crystal	symmetry	system	method	remark	result
AuLa2Rh3	R-3m	silver on the rhodium site (Ag_Rh), 1/12 substitution	OFR2	-	density of states within about 0.4 eV of the Fermi energy 0.669 states/eV per atom
AsLa8S3Te4	R-3m	bromine on the sulfur site (Br_S), 1/6 substitution	HSE06 hybrid DFT	-	density of states within about 0.4 eV of the Fermi energy 0.355 states/eV per atom
AuPd12Sn3	P4/mmm	neutral tin monovacancy (V_Sn) (site 1 of 2), simulation box of 32 atoms	r2SCAN+SOC	-	density of states within about 0.4 eV of the Fermi energy 0.794 states/eV per atom
Ca3GaIr2	R-3c	silicon on the gallium site (Si_Ga), 1/4 substitution	r2SCAN+SOC	-	density of states within about 0.4 eV of the Fermi energy 0.504 states/eV per atom
Nb7Ta5	Cmmm	neutral tantalum monovacancy (V_Ta) (site 1 of 3), simulation box of 24 atoms	r2SCAN meta-GGA	-	density of states within about 0.4 eV of the Fermi energy 1.298 states/eV per atom
Ag2Zn7	P-31m	-	BEEF-vdW	-	density of states within about 0.4 eV of the Fermi energy 0.292 states/eV per atom
Bi2F2OSr2Ti2	Fmmm	-	SOGGA	-	density of states within about 0.4 eV of the Fermi energy 0.355 states/eV per atom
ordered HfSe1.5Te0.5	C2/m	neutral interstitial oxygen atom (O_i), simulation box of 24 atoms	HISS	-	density of states within about 0.4 eV of the Fermi energy 0.006 states/eV per atom
Ag2Mg6Sr	P4/mmm	-	sX-LDA	-	density of states within about 0.4 eV of the Fermi energy 0.395 states/eV per atom
PdRhTi4	P4/mmm	-	HSE06 hybrid DFT	-	density of states within about 0.4 eV of the Fermi energy 0.471 states/eV per atom
Ni3Pt2Ru	Amm2	-	r2SCAN meta-GGA	-	density of states within about 0.4 eV of the Fermi energy 1.121 states/eV per atom; electron spin polarization in an energy window around EF -37.31 %; largest atomic spin magnetic moment 1.128 μB
AgZn5	P-62m	neutral zinc monovacancy (V_Zn) (next to 2 Ag and 10 Zn), simulation box of 36 atoms	DFT-LDA	-	density of states within about 0.4 eV of the Fermi energy 0.202 states/eV per atom
Cu3Pt2	P42/m	gold on the platinum site (Au_Pt), 1/12 substitution	r2SCAN meta-GGA	-	density of states within about 0.4 eV of the Fermi energy 0.526 states/eV per atom
Al4Cu2NiRu	Amm2	neutral ruthenium monovacancy (V_Ru), simulation box of 32 atoms	r2SCAN+rVV10	-	density of states within about 0.4 eV of the Fermi energy 0.287 states/eV per atom
Y3GeTe2	C2/m	Lu substituting for Y (site 2 of 2), 1 in 18	DFT (PBEsol)	-	density of states within about 0.4 eV of the Fermi energy 0.318 states/eV per atom
NbS	P3m1	In substituting for Nb, 1 in 18	vdW-DF3-opt2	-	density of states within about 0.4 eV of the Fermi energy 0.649 states/eV per atom
ScHfIrRh	F-43m	-	r2SCAN+SOC	-	density of states within about 0.4 eV of the Fermi energy 0.600 states/eV per atom
Ba4As	Pm-3m	Ge substituting for As, 12.5% Ge	HISS	-	density of states within about 0.4 eV of the Fermi energy 0.852 states/eV per atom
B4Ti3	C2/m	aluminum on the boron site (Al_B) (3-fold site), 1/20 substitution	r2SCAN+rVV10	-	density of states within about 0.4 eV of the Fermi energy 0.360 states/eV per atom
Mg2Rh4Si3SnY2	Cm	-	DFT (PBEsol)	-	density of states within about 0.4 eV of the Fermi energy 0.459 states/eV per atom; ΔH_mix relative to MgYRh2Sn2 (P-3m1) and MgYRh2Si2 (P-3m1) 4.656 meV per atom
Hf3N4Sr	P63/mmc	oxygen on the nitrogen site (O_N) (6-fold site), 1/24 substitution	HSE06 hybrid DFT	-	density of states within about 0.4 eV of the Fermi energy 0.183 states/eV per atom
Mo3N4Ru	P-6m2	niobium on the molybdenum site (Nb_Mo) (site 1 of 4), 16.7% Nb substitution	r2SCAN+D3(BJ)	doubtful: a reported test of magnetic order or of stability may not show what is said of it	density of states within about 0.4 eV of the Fermi energy 0.503 states/eV per atom
Se4Ti5	I4/m	gadolinium on the titanium site (Gd_Ti) (12-fold site), 1/15 substitution	HISS	-	density of states within about 0.4 eV of the Fermi energy 0.186 states/eV per atom; electron spin polarization in an energy window around EF 27.97 %; total spin magnetic moment of the cell 13.82 μB; largest atomic spin magnetic moment 7.437 μB
Pt2Pd7	P-31m	neutral Pd vacancy (next to 10 Pd and 2 Pt), 27-atom cell	HSE06 hybrid DFT	-	density of states within about 0.4 eV of the Fermi energy 1.177 states/eV per atom
Co2Ni3Si10	I4/mmm	-	vdW-DF2	-	density of states within about 0.4 eV of the Fermi energy 0.242 states/eV per atom
Al2Ga2RhRu3Ta4	Imm2	-	HSE06 hybrid DFT	-	density of states within about 0.4 eV of the Fermi energy 0.361 states/eV per atom
AuNb3	Pm-3n	-	DFT (PBEsol)	-	density of states within about 0.4 eV of the Fermi energy 1.161 states/eV per atom
Ag2La4HgSn	Pmmm	Pb substituting for Sn, 1 in 4	HSE06 hybrid DFT	-	density of states within about 0.4 eV of the Fermi energy 0.749 states/eV per atom
O8V3W	Immm	-	DFT (PBEsol)	-	density of states within about 0.4 eV of the Fermi energy 0.495 states/eV per atom; electron spin polarization in an energy window around EF 56.98 %; largest atomic spin magnetic moment 1.410 μB
ScRuGa	P-62m	-	r2SCAN+SOC	-	density of states within about 0.4 eV of the Fermi energy 0.498 states/eV per atom
MgLa3Al2	P-3m1	-	MGGAC	-	density of states within about 0.4 eV of the Fermi energy 0.585 states/eV per atom
FePt2Au3	Cm	-	SCAN+rVV10	-	density of states within about 0.4 eV of the Fermi energy 0.619 states/eV per atom; electron spin polarization in an energy window around EF -41.47 %; largest atomic spin magnetic moment 3.386 μB